DFT results

Formula & Symmetry & Theory & Formation energy [eV per atom] \\
\hline
NiPd2Pt3Sb6 & R-3 & MACE-MPA-0 (machine-learned potential) & -0.43 \\
GePb5C2 & Pmm2 & DFT-r2SCAN & 0.86 \\
BeMg3SeS3 & Cm & DFT-r2SCAN & -1.42 \\
In2BiPO8 & Immm & DFT-r2SCAN & -1.48 \\
Sr2Ca2Mg2Sb2AsP & Cm & r2SCAN+D3(BJ) & -1.19 \\
GeSiO4 & Cmmm & RPA@r2SCAN & -2.39 \\
InGaSTe & Pm & vdW-DF3-opt1 & -0.40 \\
GeCdSn2SbAs3 & Cm & DFT-r2SCAN & 0.01 \\
Ti2As & P4/nmm & DFT-PBEsol & -0.91 \\
BeZn3TeS3 & R3m & DFT-r2SCAN & -0.85 \\
BeZn3SeTeS2 & Pmm2 & DFT-HSE06 & -0.82 \\
KLu2FeO6 & R-3 & DFT-PBEsol & -2.34 \\
CdAlSbS & R3m & DFT (LDA) & -0.47 \\
Pt3Ge & I4/mcm & DFT-PBEsol & -0.34 \\
CdCoNiPb & F-43m & DFT-r2SCAN & 0.31 \\
W3Mo5 & P-4m2 & PET-OMAD-S (machine-learned potential) & 0.00 \\
Cs2FeGeTe4 & I-42m & r2SCAN+rVV10 & -0.61 \\
Hf3Au & Pm-3n & PET-OMat-S (machine-learned potential) & -0.26 \\
HfMoSe3Te & P3m1 & rVV10 & -0.64 \\
Li4OI2 & I4/mmm & RPA@r2SCAN & -1.73 \\
Ti5Nb & P-62m & r2SCAN+rVV10 & 0.06 \\
MgSr2Al7 & P-4m2 & DFT-PBEsol & -0.21 \\
SrNiZnGe2 & I4mm & r2SCAN+rVV10 & -0.40 \\
Sr4AsSe2I & P2/m & DFT-r2SCAN & -2.01 \\